Computed values

Task: estimate the r²SCAN result for Dy₂NiSn₆ (Cmmm).
Answer: position of the reflectivity dip 470 nm and reflectance R(λ_dip) 53 %

Task: estimate the r²SCAN result for RhPdGe (Pnma).
Answer: elastic stiffness C44 42.8 GPa, elastic stiffness C55 51.3 GPa and elastic stiffness C66 81.8 GPa